First-principles data

| Compound | Case | Theory | Remark | Result |
|---|---|---|---|---|
| α-Ga2O3 (R-3c) with Cl on 2.08% of the O sites (1.3×10²¹ cm⁻³) | periodic array of neutral dopants, at the undoped r2SCAN lattice, no spin-orbit coupling | TASK on r2SCAN geometries | not checked against measurements | Fermi energy measured from the bottom of the conduction band for rigid filling of the undoped host bands with as many electrons 1.208 eV; D(EF) for rigid bands of the pure host at matched electron density 2e+21 per eV per cm³ |
| BAs (F-43m) with a substitutional sulfur concentration of 1.1×10²¹ cm⁻³ (3.12% of the arsenic sublattice) | periodic array of neutral dopants, at the undoped r2SCAN lattice, no spin-orbit coupling | r²SCAN | not checked against measurements | EF relative to the CB edge 0.281 eV |
| GaSb:Te (F-43m, N_Te = 5.5×10²⁰ cm⁻³, 3.12% of Sb sites) | periodic array of neutral dopants, at the undoped r2SCAN+rVV10 lattice, no spin-orbit coupling | TASK on r2SCAN geometries | not checked against measurements; the sampled k-points may miss some valleys | EF − E_CBM of the pure host at equal electron concentration with a homogeneous compensating background charge 0.540 eV |
| cubic SrTiO3 (Pm-3m) doped with Y on 6.25% of the Sr sites (1.0×10²¹ cm⁻³) | periodic array of neutral dopants, at the undoped r2SCAN lattice, no spin-orbit coupling | r²SCAN | not checked against measurements; forms that distort the whole host were lower | Fermi energy measured from the bottom of the conduction band for rigid filling of the undoped host bands with as many electrons 0.151 eV; D(EF) for rigid bands of the pure host at matched electron density 1.3e+22 per eV per cm³ |
| ZnO (P63mc) with Bi on 6.25% of the Zn sites (2.6×10²¹ cm⁻³) | periodic array of neutral dopants, at the undoped r2SCAN lattice, no spin-orbit coupling | LAK on r2SCAN geometries | not checked against measurements | Fermi energy measured from the bottom of the conduction band for rigid filling of the undoped host bands with as many electrons 1.737 eV; D(EF) for rigid bands of the pure host at matched electron density 3.3e+21 per eV per cm³ |
| ZnS in the cubic F-43m structure with 3.12% of the S atoms replaced by I (8.0×10²⁰ cm⁻³) | periodic array of neutral dopants, at the undoped r2SCAN lattice, no spin-orbit coupling | LAK on r2SCAN geometries | not checked against measurements; the sampled k-points may miss some valleys | EF − E_CBM of the pure host at equal electron concentration with a homogeneous compensating background charge 0.922 eV |
| tin-doped α-Ga2O3, R-3c, with Sn substituting for 1.56% of the Ga atoms (6.5×10²⁰ /cm³) | periodic array of neutral dopants, at the undoped r2SCAN lattice, no spin-orbit coupling | TASK on r2SCAN geometries | not checked against measurements | Fermi energy measured from the bottom of the conduction band for rigid filling of the undoped host bands with as many electrons 0.822 eV; D(EF) for rigid bands of the pure host at matched electron density 1.4e+21 per eV per cm³ |
| InGaZnO4 (space group R3m) doped with 1.4×10²¹ cm⁻³ B on 11.1% of the Zn sites | crystal with Ga and Zn in separate layers, periodic array of neutral dopants, at the undoped r2SCAN lattice, site symmetry m, no spin-orbit coupling | LAK on r2SCAN geometries | not checked against measurements; another form is close in energy, and other methods may prefer it | EF − E_CBM of the pure host at equal electron concentration with a homogeneous compensating background charge 1.312 eV |
| InSb (F-43m) with S on 1.56% of the Sb sites (2.3×10²⁰ cm⁻³) | periodic array of neutral dopants, at the undoped r2SCAN+rVV10 lattice, no spin-orbit coupling | r²SCAN | not checked against measurements | Fermi energy measured from the bottom of the conduction band for rigid filling of the undoped host bands with as many electrons 0.842 eV; D(EF) for rigid bands of the pure host at matched electron density 1.9e+21 per eV per cm³ |
| cubic SiC (3C, F-43m) doped with 7.6×10²⁰ cm⁻³ S (1.56% of the Si sites) | periodic array of neutral dopants, at the undoped r2SCAN lattice, site symmetry -43m, no spin-orbit coupling | LAK on r2SCAN geometries | not checked against measurements; another form is close in energy, and other methods may prefer it | Fermi energy measured from the bottom of the conduction band for rigid filling of the undoped host bands with as many electrons 0.627 eV; D(EF) for rigid bands of the pure host at matched electron density 4e+21 per eV per cm³ |
| Cl_O-doped TiO2 anatase (I41/amd) at 1.56% O-site occupancy (9.1×10^20 cm^-3) | periodic array of neutral dopants, at the undoped r2SCAN lattice, site symmetry m, no spin-orbit coupling | TASK on r2SCAN geometries | not checked against measurements; another form is close in energy, and other methods may prefer it | Fermi energy measured from the bottom of the conduction band for rigid filling of the undoped host bands with as many electrons 0.302 eV; D(EF) for rigid bands of the pure host at matched electron density 5.5e+21 per eV per cm³ |
| InN (P63mc) with Si on 2.78% of the In sites (8.9×10²⁰ cm⁻³) | periodic array of neutral dopants, at the undoped r2SCAN lattice, no spin-orbit coupling | TASK on r2SCAN geometries | not checked against measurements | EF relative to the CB edge 1.510 eV |
| zirconium-doped α-Ga2O3, R-3c, with Zr substituting for 1.56% of the Ga atoms (6.5×10²⁰ /cm³) | periodic array of neutral dopants, at the undoped r2SCAN lattice, no spin-orbit coupling | TASK on r2SCAN geometries | not checked against measurements | EF relative to the CB edge 0.808 eV |